First-principles data

Crystal; Symmetry; System; Functional; Remark; Result
monoclinic PbZr₃O₇; P2₁/m; N-on-O substitution (N_O) (site 6 of 7), 1 in 28; r2SCAN+rVV10; -; "total magnetization of the cell 1 μB; maximum site-projected spin moment 0.120 μB"
trigonal ScAl₅N₆; P31m; neutral Al monovacancy (V_Al) (site 1 of 2), 36-atom cell; r2SCAN; -; "total magnetization of the cell 3 μB; maximum site-projected spin moment 0.623 μB"
pseudowollastonite-type SrSiO₃; -; Ge-on-O substitution (Ge_O) (site 4 of 5), 1 in 18; r2SCAN; -; "total magnetization of the cell 2 μB; maximum site-projected spin moment 0.531 μB"
trigonal MgHg₂ZnS₄; P3m1; Cu-on-Hg substitution (Cu_Hg) (site 2 of 2), 1 in 8; PBEsol+U; doubtful: the moment doesn't fit the electron count, so bands are partly filled on this k-mesh; "total magnetization of the cell 0.556 μB; maximum site-projected spin moment 0.117 μB"
monoclinic CuSeO₄; C2/c; neutral Cu monovacancy (V_Cu), 36-atom cell; r2SCAN+D4; -; "total magnetization of the cell 3 μB; maximum site-projected spin moment 0.682 μB"
orthorhombic Ba₂CaPd₃O₆; Fmmm; Sb-on-Pd substitution (Sb_Pd) (site 2 of 2), 1 in 6; TASK; -; "total magnetization of the cell 1 μB; maximum site-projected spin moment 0.673 μB"
orthorhombic Ga₂AlN₃; C222₁; neutral Ga monovacancy (V_Ga) (site 1 of 2), 48-atom cell; OFR2; -; "total magnetization of the cell 3 μB; maximum site-projected spin moment 0.473 μB"
TiO₂-II; -; Lu-on-Ti substitution (Lu_Ti), 1 in 16; GAM; doubtful: the moment doesn't fit the electron count, so bands are partly filled on this k-mesh; "total magnetization of the cell 0.766 μB; maximum site-projected spin moment 0.057 μB"
trigonal ordered InSe₀.₇₅S₀.₂₅; P3m1; Br-on-Se substitution (Br_Se) (site 3 of 3), 8.33% Br; rev-vdW-DF2; doubtful: the moment doesn't fit the electron count, so bands are partly filled on this k-mesh; "total magnetization of the cell 0.556 μB; maximum site-projected spin moment 0.039 μB"
triclinic Rb₅Co₂O₄; P1̄; Ni-on-Co substitution (Ni_Co) (3-fold site), 1 in 8; r2SCAN; -; "total magnetization of the cell 19 μB; maximum site-projected spin moment 2.345 μB"
orthorhombic BiGaO₃; Pcca; Zn-on-Bi substitution (Zn_Bi), 1 in 8; PBEsol; doubtful: the moment doesn't fit the electron count, so bands are partly filled on this k-mesh; "total magnetization of the cell 0.551 μB; maximum site-projected spin moment 0.032 μB"
MgZn3S2Se2; P3m1; Ag substituting for Zn (site 4 of 6), 1 in 18; optPBE-vdW; doubtful; "total magnetization of the cell 0.475 μB; maximum site-projected spin moment 0.066 μB"
triclinic Mn₃AlTe₆; P1; Sb-on-Te substitution (Sb_Te) (next to 5 Mn), 1 in 18; HSE03; -; "total magnetization of the cell 35.17 μB; maximum site-projected spin moment 4.247 μB"
trigonal Mg₃NbCo₈; P3m1; neutral Mg monovacancy (V_Mg) (next to 12 Co, 1 Mg and 3 Nb), 36-atom cell; r2SCAN+rVV10; doubtful; total magnetization of the cell 36.33 μB
Mo₂VSe₅Te; -; W-on-Mo substitution (W_Mo) (next to 4 Se and 2 Te) in a sheet, 1 in 6; PBEsol; doubtful: the moment doesn't fit the electron count, so bands are partly filled on this k-mesh; "total magnetization of the cell 2.785 μB; maximum site-projected spin moment 0.636 μB"
Rb4CaBr6; R-3c; neutral Rb vacancy (6-fold site), 44-atom cell; PBEsol; -; "total magnetization of the cell 0.999 μB; maximum site-projected spin moment 0.058 μB"
cubic Ca₃SbBr₃; Pm3̄m; neutral Br-on-Sb antisite (Br_Sb), 28-atom cell; GAM; doubtful; "total magnetization of the cell 0.295 μB; maximum site-projected spin moment 0.010 μB"
tetragonal CsSrF₃; P4/mbm; neutral Cs self-interstitial (Csᵢ), 30-atom cell; PBEsol; doubtful; "total magnetization of the cell 0.333 μB; maximum site-projected spin moment 0.032 μB"
MnAl; Pm-3m; As substituting for Al, 1 in 16; r2SCAN; doubtful; total magnetization of the cell 51.6 μB
VO3; C2/m; N substituting for O (site 4 of 6), 1 in 24; r2SCAN+D3(BJ); doubtful: the moment doesn't fit the electron count, so bands are partly filled on this k-mesh; "total magnetization of the cell 4.626 μB; maximum site-projected spin moment 0.792 μB"
CaTiF5; C2/c; Pb substituting for Ti, 25% Pb; PBEsol; -; "total magnetization of the cell 2 μB; maximum site-projected spin moment 0.581 μB"
wolframite NiWO₄; -; Sb-on-Ni substitution (Sb_Ni), 1 in 4; PBEsol; not the ground state; "total magnetization of the cell 5 μB; maximum site-projected spin moment 1.417 μB"
monoclinic SnGeSi₂O₈; P2; vanadium-on-Sn substitution, 1 in 4; SCAN+rVV10; -; "total magnetization of the cell 1 μB; maximum site-projected spin moment 0.993 μB"
Y6IrO12; R-3; Lu substituting for Y, 1 in 12; PBEsol; -; "total magnetization of the cell 6 μB; maximum site-projected spin moment 1.131 μB"